Simulation summary

We ran r2SCAN meta-GGA on Ga$_{8}$Pd$_{3}$Sr$_{3}$ (space group No. 12) and found that its imaginary part of the interband dielectric function at 0.5 eV is 77, its imaginary part of the interband dielectric function at 0.75 eV is 57, its imaginary part of the interband dielectric function at 1 eV is 46, its imaginary part of the interband dielectric function at 1.25 eV is 39, its imaginary part of the interband dielectric function at 1.5 eV is 28 and its imaginary part of the interband dielectric function at 2 eV is 23.